Compound & Space group & System & experiment & Functional & Remark & Result \\
\hline
WC-type VN & - & (112̄0) surface, 9.5-Å-thick slab & VN (Fm-3m): work function 2.75 eV (thermionic emission) & LDA & - & WF 4.45 eV \\
rock-salt InN & Fm-3m & (001) surface, 7.0 Å film & - & PBEsol & - & average nearest-neighbor distance ⟨d_NN⟩ 2.302 Å; distance between the top and bottom atomic planes of the slab 4.612 Å; smallest interatomic separation 2.298 Å \\
Ga₃PAs₂ & I4̄m2 & (100) surface, 5.9-Å-thick slab & - & PBEsol & - & VBM depth below vacuum 5.08 eV \\
ordered Cs₀.₅Na₀.₅F & R3̄m & (112̄0) surface, 5.7-Å-thick slab & - & PBEsol & doubtful: the pseudopotential, basis or grid may have caused an error & calculated minimum direct band gap 4.509 eV \\